Calculated properties

According to r²SCAN ΔSCF on r²SCAN+rVV10 geometries, a surface Ru atom (bonded to 6 Al and 4 Ru, and to C of the adsorbate; 0.1 Å above the adsorbate-free surface's top heavy atom; one of 2 alike) beside intact adsorbed CH2 on clean RuAl(110) (coverage 1.00 × 10¹⁴ cm⁻²) (remark: its lab check passed, but had no case like this) has a Ru 3d5/2 core-level shift with respect to the substrate line of 0.30 eV, a Ru 3d5/2 initial-state shift vs. the substrate line of 0.34 eV and a final-state contribution to the Ru 3d5/2 core-level shift relative to the substrate peak of -0.04 eV.
At the LAK on r²SCAN geometries level, a Zn atom (bonded to 5 O; 2.69 Å from the defect) at interstitial H (charge +1; as a hydroxyl; nearest metals Ga at 2.4 Å, Zn at 2.5 Å, Zn at 2.7 Å, Zn at 2.8 Å and Ga at 3.0 Å) in non-crystalline InGaZnO₄ (remark: such values missed their lab check; a learned potential made the glass) shows a C_Q (e²qQ/h) of ⁶⁷Zn of -17.3 MHz.